DFT results

the reaction CH3OH* → CH3* + OH* on Ru(0001) precovered with 2.5 acac per nm², 1.59 nm² cell, acac: acetylacetonate by harmonic transition-state theory on RPBE//rev-vdW-DF2 (remark: the barrier may be too high, as the path starts above the reactants' lowest state; the barrier may be too low, as DFT didn't follow the whole path) → base-10 logarithm of the per-site reverse rate constant in s⁻¹ at 300 °C and unit coverages -2.4, log10(reaction probability per collision from the gas) at 300 °C, site blocking by the layer ignored -16.2